Compound	Symmetry	Case	Method	Remark	Result	lab value
TlAgCd2Se4	Pmn21	-	r2SCAN+rVV10	-	energy of formation -0.46 eV/atom	-
ScCo7Ga16	C2/m	-	r²SCAN	-	volume 15.4 Å³/atom	-
Ba7Zr(BO3)6(10-11) surface	R-3	-	r2SCAN+rVV10	from the mean of two faces 1.6 eV apart; about 1.2 eV less on a face of like energy	semilocal ionisation energy 5.03 eV; semilocal electron affinity 0.45 eV	-
Ca5Mg4N6	P21/c	-	r²SCAN	-	net moment 0.00 μB/atom	-
Ca7Mn16BeAs16	Pm	-	r²SCAN	-	largest atomic moment 4.24 μB; magnetisation 0.00 T; lead of parallel spins over the best other order -321 meV per magnetic atom	-
Hf3TeS	P4/nmm	-	r2SCAN+D4	-	energy of formation -0.99 eV/atom	-
ordered NiGa0.5Al0.5(110) surface	Fm-3m	-	the study of adsorption in HSE06+D4 (starting from r2SCAN's structures)	-	adsorption energy of COOH by HSE06+D4 -1.60 eV; adsorption energy of HCOO by HSE06+D4 -1.94 eV; adsorption energy of COOH less that of HCOO by HSE06+D4 0.34 eV	-
RbThAgPo3	Cmcm	-	r2SCAN+rVV10	-	energy of formation -0.94 eV/atom	-
tetragonal calcium titanium oxide	-	-	r²SCAN	-	computed band gap 2.74 eV	CaTiO3 (Pnma): band gap 3.4 eV (ceramic, approximate)
ZrSn(BO3)2	R-3	-	HSE06	-	computed least direct gap 4.59 eV	-
barium fluoride chloride	Pnma	-	HSE06	-	computed least direct gap 7.18 eV	-
ordered Mg0.5Zn0.5O	Pmc21	-	r2SCAN+rVV10 for the defects, against the other code's G0W0 band edges	-	p-type doping limit above G0W0's valence-band top 0.84 eV; n-type doping limit below G0W0's conduction-band bottom -0.98 eV	-
Ti4PdZn	P4/mmm	-	r2SCAN+rVV10	-	volume 15.8 Å³/atom	-
Gd8Lu4Al17Si3O45N3	P1	-	r²SCAN	-	energy above competing phases 24 meV/atom	-
Ca4Hf3Ta2N10	C2/m	-	r²SCAN	-	density 7.96 g/cm³; energy above competing phases 32 meV/atom; cohesive energy 6.43 eV/atom	-
Bi4AuMo2ReO16	P1	-	HSE06	-	computed band gap 1.69 eV	-
Mo2Os2Ir5Pt(001) surface	C2/m	-	RPBE	-	adsorption energy of N by RPBE -0.43 eV; adsorption energy of O by RPBE 0.24 eV; adsorption energy of N less that of O by RPBE -0.67 eV	-
Sc4TaC4I	P63/mmc	-	r²SCAN	-	computed band gap 0.00 eV	-
AgHfIrS4	Imma	-	r2SCAN+rVV10	-	shear modulus 24 GPa; Young's modulus 66 GPa	-
needle-like strontium hafnium selenide	Pnma	-	HSE06	-	computed least direct gap 1.78 eV; computed band gap with spin-orbit coupling 1.58 eV	-
InP2O2N3	Cm	-	r²SCAN	-	density 4.13 g/cm³; energy above competing phases -49 meV/atom; cohesive energy 4.83 eV/atom	-
Ti5Ta	P6/mmm	-	PBEsol	-	density 6.97 g/cm³; energy above competing phases 38 meV/atom; states at Fermi level 1.12 per eV per atom	-
Zr2Ni2H5	Amm2	-	r²SCAN	-	energy of formation -0.47 eV/atom	-
geikielite (magnesium metatitanate)	-	gold in an interstitial position	the study of a defect (r2SCAN, against HSE06's band edges)	-	defect's formation energy in mid-gap, under the growth that favours it 5.85 eV; mid-gap cost of interstitial Au from its element 5.85 eV	-